Calculations on Al-site Hf next to Al-site La in corundum (aluminum(III) oxide) (charge 0, spin 1/2, about C3 symmetry, nucleus: O with 4 Al at 1.85 to 1.99 Å, 3.49 Å from the atom with the most spin, mean of 3 alike) with r2SCAN on HSE06 geometries (remark: in a test radical the isotropic part was over 25% off the all-electron value) yield an a$_{iso}$(¹⁷O) of -1.73 MHz and an A$_{dip}$(¹⁷O) (A∥ = A$_{iso}$ + 2A_dip) of -0.43 MHz.
Calculations on the band of the O-H stretch of OH bonded to Ge (one mode per cell) at the reacting site before the step Ge-O-H* + HfCl4 → Ge-O-HfCl3* + HCl (earlier: GeCl4 binds at O-H and loses Cl as HCl, then H2O replaces the grafted group's Cl with OH, releasing HCl (three times)) on α-cristobalite SiO$_{2}$(101) with a single-silanol density of 4.9 nm⁻² (computational cell 1.6 nm² in area) with rev-vdW-DF2 (remark: not checked against measurements) yield an infrared intensity I$_{⊥}$ (per cell, field perpendicular to the surface plane) of 61 km/mol.
Calculations on a Ga atom (bonded to 4 O; 3.64 Å from the defect) at interstitial H (charge +1; as a hydroxyl; nearest metals Ga at 2.3 Å, Zn at 2.4 Å, Ga at 2.5 Å, Ga at 2.5 Å and Zn at 2.6 Å) in Ga-Zn-O in the amorphous phase (Ga:Zn at. ratio 2:1) with r²SCAN (remark: such values missed their lab check; a learned potential made the glass) yield a ⁷¹Ga C_Q of -15.8 MHz and a quadrupole asymmetry parameter η of 0.69.
With HSE06 on r2SCAN+rVV10 geometries, we obtain for tetragonal (P42/nmc) HfO2 with Gd on 12.5% of the cation sites and compensating vacancies on 3.12% of the O sites (clamped to the polar phase's (111) plane at +2% biaxial strain, in its own lowest orientation, one quasi-random Hf28Gd4O62 cell) (remark: not checked against measurements; the tetragonal cell is distorted, and is tetragonal only on average; 4f levels left out) a computed energy band gap (counting any defect levels) of 5.87 eV.
Calculations on the aqueous cleavage of the Si-Si bond of SiF3-SiH2OH (a cluster model of silicon) by F⁻ (3 further explicit waters, etchant at 1 mol/L, associative path) with ωB97M-V/SMD//B3LYP-D4 (remark: this method missed its lab check) yield a ΔG(separated reactants → product complex) at 25 °C of -155.5 kJ mol⁻¹.
Calculations on a surface Rh atom (bonded to 9 Rh, and to Cl of the adsorbate; 0.1 Å above the adsorbate-free surface's top heavy atom; one of 2 alike) beside intact adsorbed GaCl3 on clean (111) surface of rhodium (coverage = 1.01/nm2) with r2SCAN ΔSCF on r2SCAN+rVV10 geometries (remark: its lab check passed, but had no case like this; at best metastable, as a reacted form is lower) yield a BE(Rh 3d5/2) relative to the Fermi edge with single-line experimental calibration of 307.02 eV, a XPS chemical shift of Rh 3d5/2 from the substrate component of -0.20 eV, a Rh 3d5/2 core-level shift excluding final-state screening, relative to the same line of the substrate of -0.30 eV and a ΔBE_final(Rh 3d5/2) vs. substrate peak of 0.10 eV.
Calculations on EtSH adsorbed on fluorinated bixbyite In2O3(111), with 10.1 F per nm² (coverage 0.56 per nm², intact) with HSE06-D3//r2SCAN+rVV10 (remark: not checked against measurements; one of several forms of this termination) yield an energy of adsorption, negative when adsorption is favorable of -1.34 eV.
With r2SCAN+rVV10//rev-vdW-DF2, we obtain for the reaction HI* → H* + I* on Ru(0001) precovered with 1.3 cod per nm² (1.59 nm² cell, cod: 1,5-cyclooctadiene) (remark: the same calculation in rev-vdW-DF2 missed its lab check on clean surfaces' barriers; the saddle is mainly another motion than the bond's breaking) an energy barrier for the surface reaction from the adsorbed initial state of 0.21 eV and an E$_{TS}$ − E(separately adsorbed products) of 2.81 eV.
Calculations on the wet-etch step in which aqueous OH⁻ breaks the Mo-O bond of the MoO$_{3}$ cluster model MoO$_{2}$(OH)-OMoO$_{2}$OH (6 additional explicit water molecules, 1 M etchant, hydrolysis) with ωB97M-V/C-PCM//B3LYP-D4 (remark: this method missed its lab check; includes the metal's uptake of water; the metal may hold too few waters; forms with a further bridge, which can be much lower, were left out) yield a free energy of the pre-reaction complex with respect to the isolated reactants at 25 °C of -130.2 kJ mol⁻¹, a G(TS) − ΣG(isolated reactants) for Mo–O bond cleavage at 25 °C of -78.0 kJ mol⁻¹ and a ΔG(separated reactants → product complex) at 25 °C of -89.0 kJ mol⁻¹.
With HISS, we obtain for a substitutional In dopant next to a substitutional N dopant in Ge (germanium) (spin magnetic moments of 0 and 1 μB in charge states 0 and -1, respectively) (remark: depends on the cell's size; such barriers missed their lab check, and real ones can be far lower) a Marcus barrier for electron capture in charge state 0 of 0.07 eV.
With PBEsol on HSE06 geometries, we obtain for Zn-site Ag next to O-site S in ZnO (zinc monoxide) (charge 0, spin 1/2, about C3v symmetry, nucleus: O with 4 Zn at 2.01 to 2.02 Å, 2.67 Å from the atom with the most spin) an a$_{iso}$(¹⁷O) of -25.8 MHz, an A$_{dip}$(¹⁷O) (A∥ = A$_{iso}$ + 2A_dip) of -4.50 MHz, a ¹⁷O quadrupole coupling constant of -0.63 MHz and a N↑ − N↓ in the atom's Voronoi cell of 0.033 electrons.
Calculations on the product complex of the gas-phase ligand exchange Rh(hfac)(CO)2 + SiH(CH3)3 → RhH(CO)2 + Si(CH3)3(OC(CF3)(CHC(CF3)(O))) (singlet; hfac: hexafluoroacetylacetonate) with ωB97X-D3(BJ) yield a r_Si–O (bond formed during the reaction) of 1.72 Å and a Mayer bond order (MBO) of the Si–O bond created during the reaction of 0.84.
With PBEsol ΔSCF on HSE06 geometries, we obtain for a Ga atom (bonded to 3 N at 1.99 to 2.02 Å; 0.0 Å from the defect's centre; 0.6 Å into the GaN from the interface) at a Ga dangling bond (backed by three N) (charge 0; spin moment 1 μB; 0.6 Å into the GaN from the interface) in a stack of SiO$_{2}$ on (1$\bar{1}$00)-oriented GaN (remark: atoms' shifts narrowly missed their lab check; one small model of the interface) a Ga 2p core-level shift in the initial-state approximation, with respect to the same atom in the absence of the defect of 0.23 eV and a final-state component of the Ga 2p CLS vs. the same atom in the defect-free cell of -0.11 eV.
With r²SCAN, we obtain for Hf-site Na in HfC (hafnium(IV) carbide) (#225) (remark: not checked against measurements) a solution energy of Na relative to bulk Na and bulk Hf of 7.35 eV.
Calculations on a Se atom (bonded to 3 Co of the surface) of reacted H2Se (split into Se (on Co) and 2 × H (on Co)) on clean (0001) surface of cobalt (coverage = 1.19/nm2) with RPBE ΔSCF on r2SCAN+rVV10 geometries (remark: its lab check passed, but had no case like this; its calibration, in a metal, may not carry over; other products may be lower) yield a BE(Se 3d5/2) relative to the Fermi edge with single-line experimental calibration of 53.43 eV.
With rev-vdW-DF2, we obtain for adsorbed CHC on Al/Ru-terminated RuAl(110) (remark: this method missed its lab check) a ΔE$_{form}$ (ref. CH$_{4}$(g) and H$_{2}$(g)) of 2.27 eV.
With HSE06 on r2SCAN geometries, we obtain for a Zn atom (bonded to 5 O at 1.93 to 2.45 Å) in In-Zn-O in the amorphous phase (In:Zn at. ratio 1:3) (undefected host, quenched structure no. 7) (remark: such values missed their lab check; a learned potential made the glass) a QCC C_Q for Zn-67 of 29.6 MHz.
With HSE, we obtain for Cd-site Y in CdTe (cadmium(II) telluride) (global-minimum configuration found for each charge state) (remark: not checked against measurements) a shift of the defect formation energy on -1.5% hydrostatic volume change, q = +1, Fermi level pinned at the valence band maximum of 73 meV, a shift of the defect formation energy on +1.5% hydrostatic volume change, q = +1, Fermi level pinned at the valence band maximum of -70 meV, a change in defect formation energy at -2% biaxial strain in the (001) plane for charge state +1, with the Fermi level at the VBM of 116 meV, a change in defect formation energy at +2% biaxial strain in the (001) plane for charge state +1, with the Fermi level at the VBM of 19 meV, a ΔE$_{f}$ (q = +1, E$_{F}$ = E$_{VBM}$) at -1% strain under uniaxial stress along [110] of 55 meV and a ΔE$_{f}$ (q = +1, E$_{F}$ = E$_{VBM}$) at +1% strain under uniaxial stress along [110] of 6 meV.
Calculations on As-site Pd in alpha-diarsenic tritelluride (#12) (4i lattice site bonded to 6 Te, mean bond length 2.87 Å, formation energies referenced to the elements in their standard phases) with r2SCAN+rVV10 with HSE06 band edges (remark: not checked against measurements) yield a formation energy with the Fermi level at midgap of -0.52 eV and an equilibrium charge state for a mid-gap Fermi level of 1 e.
Calculations on gaseous AsO(OH) (name: hydroxooxoarsenic) with binary-encounter-Bethe (BEB) theory on G0W0 levels//ωB97X-D3(BJ) (remark: not checked against measurements) yield an energy of the electron-impact ionisation cross-section maximum of 84 eV.
Calculations on the second transition state in the aqueous cleavage of the Ge-Ge bond of GeH2-Ge on an edge of a ten-atom cage cut from germanium and capped with H, as on a (100) face (a cluster model of germanium) by HF2⁻ (3 further explicit waters, etchant at 1 mol/L, direct path with no adduct; at this point: H transfer) with ωB97M-V/SMD//B3LYP-D4 yield a Wiberg index of the scissile Ge–Ge bond to the leaving group of 0.04, a partial charge on the central Ge from IAO population analysis of 0.71 e and an intrinsic atomic orbital (IAO) charge of the departing germanium of -0.17 e.
With r2SCAN ΔSCF on r2SCAN+rVV10 geometries, we obtain for an O atom (in CO; bonded to C) of the adsorbed product of the step CCTBA → CO* + C11H10Co2O5* (CCTBA dissociates at its Co-C bond) on clean (111) surface of iridium (coverage = 0.98/nm2) (remark: not checked against measurements; the product may have lower forms) a ΔE$_{B}$(O 1s) + Φ(adsorbate-free surface), relative to gaseous Co2(CO)6(HC≡CtBu), O bonded to C of -3.90 eV, an initial-state part of the O 1s shift (relative to O bonded to C in gaseous CCTBA, after adding the adsorbate-free surface's work function) of -0.88 eV and a final-state (screening) part of the O 1s shift (relative to O bonded to C in gaseous CCTBA, after adding the adsorbate-free surface's work function) of -3.02 eV.
Calculations on MoO$_{2}$Br$_{2}$* + Si* → MoO$_{2}$Br* + SiBr* at the Si-terminated (112) facet of tetragonal MoSi$_{2}$ with 16.9 Si per nm² already preadsorbed (slab area 1.24 × 10⁻¹⁴ cm² per cell) with rev-vdW-DF2 (remark: this method missed its lab check on clean surfaces' barriers; the surface itself rearranges; the layer rearranges into a lower form than its reference; the layer has a lower arrangement that the search missed) yield an activation barrier from reactants adsorbed at infinite separation of 0.63 eV.
Calculations on the bond scission of adsorbed Al(CH$_{2}$CHCH$_{2}$)(C$_{2}$H$_{5}$) that gives Al(CH$_{2}$CHCH$_{2}$)* and C$_{2}$H$_{5}$* on the Al-terminated (100) surface of NiAl with rev-vdW-DF2 (remark: this method missed its lab check; the barrier may be far too high, as the path may not begin at the reactant's lowest pose) yield an energy barrier for the surface reaction from the adsorbed initial state of 0.99 eV.
Calculations on Si-site vanadium next to interstitial H in 4H-carborundum (#186) (quasi-cubic Si site, spin moment 0 μB in charge state +2 and 1 μB in charge state +1) with DD-r2SCAN (remark: such values missed their lab check) yield a reorganization energy in charge state +2, from the optimized geometry of charge state +1 of 0.52 eV, a mean number of phonons emitted (Huang–Rhys factor) on relaxing in charge state +2 from the charge +1 geometry of 9.8, an effective phonon energy ħΩ in charge state +2, along the +2/+1 configuration coordinate of 47 meV, a reorganization energy in charge state +1, from the optimized geometry of charge state +2 of 0.46 eV, a mean number of phonons emitted (Huang–Rhys factor) on relaxing in charge state +1 from the charge +2 geometry of 9.9 and an effective phonon energy ħΩ in charge state +1, along the +2/+1 configuration coordinate of 40 meV.
Calculations on a C atom (bonded to 1 C at 1.47 Å and 3 Si at 1.70 to 1.97 Å; bonded to the added C; 5.5 Å into the 4H-SiC from the interface at the Si face (0001) of 4H-SiC) at interstitial C (charge -2; 6.6 Å into the 4H-SiC from the interface at the Si face (0001) of 4H-SiC) in a stack of SiO$_{2}$ on polar 4H-SiC surfaces with HSE06 ΔSCF (remark: atoms' shifts narrowly missed their lab check; one small model of the interface) yield a ΔE$_{B}$(C 1s) relative to the mean E$_{B}$ inside the 4H-SiC without the defect of -2.65 eV.
Calculations on an As vacancy near the interface of Al2O3 on In-terminated InAs(001) (2.0 Å into the InAs from interface 1, the upper cation-terminated (001) face of InAs against Al2O3, at a site bonded to 4 In) with r²SCAN (remark: one site in one model; one charge is only metastable; includes a wider rearrangement of the stack; the defect moves or rebonds away from this site; a charge may be bound only by the small cell; the same calculation in HSE06 missed its lab check) yield a (0/-1) charge transition level above the VBM of InAs of 0.73 eV.
With ωB97M-V//r2SCAN+rVV10, we obtain for F$_{2}$ adsorbed on GaN(0001) with OH on 3/4 of the top Ga atoms and H$_{2}$O on the remaining 1/4 (coverage 0.95 per nm², reacted: split into 2 × F (on Ga), 1 F-F bond opened) (remark: not checked against measurements; the slab has an unscreened polarization field; the surface is metastable, as it has a lower form; other products may be lower) an E$_{ads}$ for reactive adsorption from the gas phase (negative if exothermic) of -2.96 eV.
Calculations on Al-site Zn in PtAl$_{2}$ (platinum dialuminide) (#225) with r²SCAN (remark: not checked against measurements) yield a solution energy of Zn relative to bulk Zn and bulk Al of 0.84 eV.
Calculations on P-site B in InP (indium monophosphide) (neutral defect with 2 unpaired electrons) with r2SCAN + T-matrix and Boltzmann transport (remark: this method missed its lab check; leaves out scattering by the defect's spin or reorientation; rough, as its electronic state depends on the k-points; sensitive to a small gap between the defect's levels) yield a κ$_{L}$ at 300 K with 1 × 10¹⁷ defects/cm³ of 63.7 W/(m K), a lattice thermal conductivity (LTC) with 1 × 10^18 defects/cm^3 at T = 300 K of 59.7 W/(m K), a lattice thermal conductivity at 300 K for a defect concentration of 1 × 10¹⁹ cm⁻³ of 42.4 W/(m K) and a k$_{ph}$ (300 K, defect conc. 1e20 cm⁻³) of 16.7 W/(m K).
With LDA on r2SCAN+rVV10 geometries, we obtain for a free-standing (111) film of 3 cation layers cut from polar orthorhombic (Pca21) HfO2 (polar axis c, with 4 × (O replaced by 2 F) on each face per 45 Å² cell) (remark: not checked against measurements) a parent-crystal ΔE vs. bulk monoclinic (P21/c) of 48.6 meV per cation.
With CCSD(T)//ωB97X-D3(BJ), we obtain for the gas-phase silylation GeH4 + SiHCl3 → GeH3SiCl3 + H2 (remark: not checked against measurements; its basis overbinds saddles with such heavy atoms, so the barrier is probably too low) an activation enthalpy ΔH‡ at 298 K for the singlet pathway from isolated reactants of 284.2 kJ mol⁻¹.